Compound, Symmetry, Method, Result
lithium ytterbium sulfide, No. 166, r²SCAN, mean Li Bader volume 3.9 Å3; mean Yb Bader volume 14.0 Å3; mean S Bader volume 30.4 Å3
CoCu₁₄Al, No. 38, r²SCAN, mean Co Bader volume 12.9 Å3; mean Cu Bader volume 11.8 Å3; mean Al Bader volume 6.5 Å3
SiPBr, Pmn21, r2SCAN+rVV10, mean Si Bader volume 8.5 Å3; mean P Bader volume 29.6 Å3; mean Br Bader volume 34.6 Å3
Au₄SnSb₃, No. 221, r²SCAN, mean Au Bader volume 24.3 Å3; mean Sn Bader volume 20.5 Å3; mean Sb Bader volume 22.5 Å3
RbLi3Zn4F12, Im-3, r²SCAN, mean Rb Bader volume 18.6 Å3; mean Li Bader volume 3.4 Å3; mean Zn Bader volume 8.5 Å3; mean F Bader volume 13.3 Å3
TaVP₄, No. 8, r²SCAN, mean Ta Bader volume 12.3 Å3; mean V Bader volume 8.9 Å3; mean P Bader volume 16.9 Å3
Ba₈PdAu₂P, No. 10, r²SCAN, mean Ba Bader volume 44.9 Å3; mean Pd Bader volume 50.7 Å3; mean Au Bader volume 57.5 Å3; mean P Bader volume 46.0 Å3
NaCa2ScTe4, P2/m, r2SCAN+rVV10, mean Na Bader volume 9.2 Å3; mean Ca Bader volume 14.7 Å3; mean Sc Bader volume 12.4 Å3; mean Te Bader volume 46.8 Å3
K₂PbPaS₄, No. 10, r2SCAN+rVV10, mean K Bader volume 21.3 Å3; mean Pb Bader volume 24.9 Å3; mean Pa Bader volume 20.8 Å3; mean S Bader volume 33.2 Å3
promethium(III) fluoride, No. 139, r²SCAN, mean Pm Bader volume 14.4 Å3; mean F Bader volume 10.3 Å3
LaNi2In3, P6/mmm, r²SCAN, mean La Bader volume 23.4 Å3; mean Ni Bader volume 16.7 Å3; mean In Bader volume 21.6 Å3
Sr₂TaN₃, No. 36, r²SCAN, mean Sr Bader volume 19.2 Å3; mean Ta Bader volume 12.9 Å3; mean N Bader volume 20.5 Å3
K₂Tl₃InBr₆, No. 12, r2SCAN+rVV10, mean K Bader volume 21.7 Å3; mean Tl Bader volume 33.2 Å3; mean In Bader volume 31.8 Å3; mean Br Bader volume 41.9 Å3
AcHCl₂, No. 11, r²SCAN, mean Ac Bader volume 23.3 Å3; mean H Bader volume 11.2 Å3; mean Cl Bader volume 30.3 Å3
C6H4ClN3, Fdd2, r2SCAN+rVV10, mean C Bader volume 10.6 Å3; mean H Bader volume 6.4 Å3; mean N Bader volume 12.5 Å3; mean Cl Bader volume 27.8 Å3
CsNaOs2O8, P-3m1, r²SCAN, mean Cs Bader volume 35.5 Å3; mean Na Bader volume 8.3 Å3; mean Os Bader volume 14.0 Å3; mean O Bader volume 19.6 Å3
Sr₂Zn₂Ga, No. 12, r²SCAN, mean Sr Bader volume 22.0 Å3; mean Zn Bader volume 30.0 Å3; mean Ga Bader volume 28.8 Å3
Fe₅Rh₃, No. 65, r²SCAN, mean Fe Bader volume 10.9 Å3; mean Rh Bader volume 16.5 Å3
ScTaRh₆, No. 225, r²SCAN, mean Sc Bader volume 9.1 Å3; mean Ta Bader volume 12.4 Å3; mean Rh Bader volume 15.8 Å3
As2O5, P212121, r²SCAN, mean As Bader volume 6.5 Å3; mean O Bader volume 13.8 Å3
Ca₃Cd₄ZnO₈, No. 12, r²SCAN, mean Ca Bader volume 11.0 Å3; mean Cd Bader volume 14.3 Å3; mean Zn Bader volume 10.3 Å3; mean O Bader volume 13.2 Å3
GeAs₃, No. 166, r2SCAN+rVV10, mean Ge Bader volume 19.3 Å3; mean As Bader volume 22.1 Å3
Sc₆Ir₂In, No. 71, r²SCAN, mean Sc Bader volume 14.5 Å3; mean Ir Bader volume 33.0 Å3; mean In Bader volume 40.0 Å3
InSnAsSe, No. 156, r2SCAN+rVV10, mean In Bader volume 24.2 Å3; mean Sn Bader volume 27.9 Å3; mean As Bader volume 31.1 Å3; mean Se Bader volume 33.3 Å3
KV₂TeO₈, No. 12, r²SCAN, mean K Bader volume 20.7 Å3; mean V Bader volume 7.9 Å3; mean Te Bader volume 9.9 Å3; mean O Bader volume 17.4 Å3
Rh₃CuGa₂, No. 164, r²SCAN, mean Rh Bader volume 15.8 Å3; mean Cu Bader volume 10.4 Å3; mean Ga Bader volume 10.7 Å3
Ag₆InGa₅, No. 12, r²SCAN, mean Ag Bader volume 18.4 Å3; mean In Bader volume 19.1 Å3; mean Ga Bader volume 16.7 Å3
Cu₃Fe(PO₄)₄, No. 6, r2SCAN+U, mean Cu Bader volume 10.1 Å3; mean Fe Bader volume 8.1 Å3; mean P Bader volume 2.8 Å3; mean O Bader volume 15.0 Å3
ScHf₂NbCo₈, No. 160, r²SCAN, mean Sc Bader volume 10.1 Å3; mean Hf Bader volume 13.6 Å3; mean Nb Bader volume 14.9 Å3; mean Co Bader volume 13.6 Å3
TiVF₆, No. 148, r2SCAN+U, mean Ti Bader volume 6.7 Å3; mean V Bader volume 9.6 Å3; mean F Bader volume 15.1 Å3
V₃Pd, No. 65, r²SCAN, mean V Bader volume 12.7 Å3; mean Pd Bader volume 17.1 Å3
Cu₂NiS₄, No. 74, r²SCAN, mean Cu Bader volume 11.6 Å3; mean Ni Bader volume 9.2 Å3; mean S Bader volume 19.9 Å3